We ran DFT (r2SCAN) on Pd8Pt2Ge (C2/m, no. 12) and found that its electric field gradient V_zz at Pt is -5.00 ×10²¹ V/m² and its (V_xx − V_yy)/V_zz at the Pt site is 0.16.
We ran DFT (r2SCAN) on LaPtZn (P-6m2) and found that its electric field gradient V_zz at Pt is 28.6 ×10²¹ V/m² and its (V_xx − V_yy)/V_zz at the Pt site is 0.00.
When BaAu2Se2 (I41/amd) is calculated with r²SCAN+rVV10, the electric field gradient V_zz at Au is -44.6 ×10²¹ V/m² and the (V_xx − V_yy)/V_zz at the Au site is 0.26.
We ran r²SCAN+U on MnGaIrO6 (C2/c, no. 15) and found that its electric field gradient V_zz at Mn is -1.88 ×10²¹ V/m², its (V_xx − V_yy)/V_zz at the Mn site is 0.85, its Mn quadrupolar coupling magnitude is 15.0 MHz and its maximum manganese nuclear quadrupole resonance (NQR) frequency is 4.07 MHz.
When Na6OsO6 (R-3, no. 148) is calculated with DFT (r2SCAN), the electric field gradient V_zz at Os is -21.1 ×10²¹ V/m² and the (V_xx − V_yy)/V_zz at the Os site is 0.06.
When Ti2Fe2Ir2InGa (P-4m2, no. 115) is calculated with DFT (r2SCAN), the electric field gradient V_zz at Ga is 0.00 ×10²¹ V/m².
We ran r²SCAN+rVV10 on HgZnSe2 (Pmn21) and found that its electric field gradient V_zz at Hg is -5.38 ×10²¹ V/m², its (V_xx − V_yy)/V_zz at the Hg site is 0.40, its Hg quadrupolar coupling magnitude is 50.3 MHz and its maximum mercury nuclear quadrupole resonance (NQR) frequency is 25.8 MHz.
We ran DFT (r2SCAN) on Cr2Ni5Ir2 (P-1) and found that its electric field gradient V_zz at Ir is 7.07 ×10²¹ V/m² and its (V_xx − V_yy)/V_zz at the Ir site is 0.56.
When PdPt2Zn4 (I4/mmm) is calculated with DFT (r2SCAN), the electric field gradient V_zz at Pt is -14.6 ×10²¹ V/m² and the (V_xx − V_yy)/V_zz at the Pt site is 0.56.
We ran r²SCAN+U on Fe2ScOsO8 (Cmmm) and found that its electric field gradient V_zz at Os is 13.8 ×10²¹ V/m², its (V_xx − V_yy)/V_zz at the Os site is 0.66, its Os quadrupolar coupling magnitude is 286 MHz and its maximum osmium nuclear quadrupole resonance (NQR) frequency is 153 MHz.
When CaIrO3 (R-3, no. 148) is calculated with DFT (r2SCAN), the electric field gradient V_zz at Ir is -8.62 ×10²¹ V/m² and the (V_xx − V_yy)/V_zz at the Ir site is 0.00.
We ran DFT (r2SCAN) on Zr2NiIr (P2_1/m, no. 11) and found that its electric field gradient V_zz at Ir is 24.6 ×10²¹ V/m² and its (V_xx − V_yy)/V_zz at the Ir site is 0.27.
We ran DFT (r2SCAN) on Mg3IrIn3Ge2 (P-62m) and found that its electric field gradient V_zz at Ge is 0.31 ×10²¹ V/m², its Ge quadrupolar coupling magnitude is 1.49 MHz and its maximum germanium nuclear quadrupole resonance (NQR) frequency is 0.248 MHz.
We ran DFT (r2SCAN) on LaMgAuGe2 (I-4m2, no. 119) and found that its electric field gradient V_zz at Au is -3.68 ×10²¹ V/m², its (V_xx − V_yy)/V_zz at the Au site is 0.00, its Au quadrupolar coupling magnitude is 48.7 MHz and its maximum gold nuclear quadrupole resonance (NQR) frequency is 24.3 MHz.
When Mg3PtCu2 (P-3m1) is calculated with DFT (r2SCAN), the electric field gradient V_zz at Pt is -1.42 ×10²¹ V/m² and the (V_xx − V_yy)/V_zz at the Pt site is 0.00.
We ran DFT (r2SCAN) on SrAu2Si2 (I4/mmm, no. 139) and found that its electric field gradient V_zz at Au is 4.15 ×10²¹ V/m² and its (V_xx − V_yy)/V_zz at the Au site is 0.00.
When Pd3AuZn4 (P4/mmm) is calculated with DFT (r2SCAN), the electric field gradient V_zz at Au is 8.56 ×10²¹ V/m², the (V_xx − V_yy)/V_zz at the Au site is 0.00, the Au quadrupolar coupling magnitude is 113 MHz and the maximum gold nuclear quadrupole resonance (NQR) frequency is 56.6 MHz.
We ran DFT (r2SCAN) on Pd3PtGe2 (Ibam) and found that its electric field gradient V_zz at Pt is 12.1 ×10²¹ V/m² and its (V_xx − V_yy)/V_zz at the Pt site is 0.31.
We ran DFT (r2SCAN) on CdIr2F12 (C2/c, no. 15) and found that its electric field gradient V_zz at Ir is 36.9 ×10²¹ V/m², its (V_xx − V_yy)/V_zz at the Ir site is 0.42, its Ir quadrupolar coupling magnitude is 729 MHz and its maximum iridium nuclear quadrupole resonance (NQR) frequency is 375 MHz.
We ran DFT (r2SCAN) on Ba6NiAu2 (Pnnm, no. 58) and found that its electric field gradient V_zz at Au is 3.82 ×10²¹ V/m² and its (V_xx − V_yy)/V_zz at the Au site is 0.96.
We ran r²SCAN+rVV10 on PtCrTe4 (P2/m, no. 10) and found that its electric field gradient V_zz at Pt is -6.30 ×10²¹ V/m² and its (V_xx − V_yy)/V_zz at the Pt site is 0.55.
When Y2AuZn3 (Fmmm, no. 69) is calculated with DFT (r2SCAN), the electric field gradient V_zz at Au is 40.0 ×10²¹ V/m², the (V_xx − V_yy)/V_zz at the Au site is 0.06, the Au quadrupolar coupling magnitude is 529 MHz and the maximum gold nuclear quadrupole resonance (NQR) frequency is 265 MHz.
When K3LuIr2O9 (P63/mmc) is calculated with DFT (r2SCAN), the electric field gradient V_zz at Ir is -4.37 ×10²¹ V/m² and the (V_xx − V_yy)/V_zz at the Ir site is 0.00.
When ScZr2AuN (P4/mmm, no. 123) is calculated with DFT (r2SCAN), the electric field gradient V_zz at Au is -5.45 ×10²¹ V/m², the (V_xx − V_yy)/V_zz at the Au site is 0.00, the Au quadrupolar coupling magnitude is 72.1 MHz and the maximum gold nuclear quadrupole resonance (NQR) frequency is 36.1 MHz.
We ran DFT (r2SCAN) on VMoIr2 (P4/mmm, no. 123) and found that its electric field gradient V_zz at Ir is 5.10 ×10²¹ V/m² and its (V_xx − V_yy)/V_zz at the Ir site is 0.62.
We ran DFT (r2SCAN) on Pt2FeAl (Pmmm, no. 47) and found that its electric field gradient V_zz at Pt is 12.0 ×10²¹ V/m² and its (V_xx − V_yy)/V_zz at the Pt site is 0.25.
We ran DFT (r2SCAN) on CoPt4 (I4/m, no. 87) and found that its electric field gradient V_zz at Pt is -2.76 ×10²¹ V/m² and its (V_xx − V_yy)/V_zz at the Pt site is 0.78.
When BaPtBi (P-6m2, no. 187) is calculated with r²SCAN+rVV10, the electric field gradient V_zz at Pt is 20.6 ×10²¹ V/m² and the (V_xx − V_yy)/V_zz at the Pt site is 0.00.
We ran DFT (r2SCAN) on Ti3Rh4Au (P4/mmm) and found that its electric field gradient V_zz at Au is -2.78 ×10²¹ V/m², its (V_xx − V_yy)/V_zz at the Au site is 0.00, its Au quadrupolar coupling magnitude is 36.7 MHz and its maximum gold nuclear quadrupole resonance (NQR) frequency is 18.4 MHz.
When Ti2CrAu (P4/mmm, no. 123) is calculated with DFT (r2SCAN), the electric field gradient V_zz at Au is -23.2 ×10²¹ V/m², the (V_xx − V_yy)/V_zz at the Au site is 0.00, the Au quadrupolar coupling magnitude is 307 MHz and the maximum gold nuclear quadrupole resonance (NQR) frequency is 153 MHz.
We ran DFT (r2SCAN) on V7Si (I4/mmm, no. 139) and found that its electric field gradient V_zz at Si is 0.44 ×10²¹ V/m² and its (V_xx − V_yy)/V_zz at the Si site is 0.00.
When SrPt2CuAl (I-4m2) is calculated with DFT (r2SCAN), the electric field gradient V_zz at Pt is -17.5 ×10²¹ V/m² and the (V_xx − V_yy)/V_zz at the Pt site is 0.43.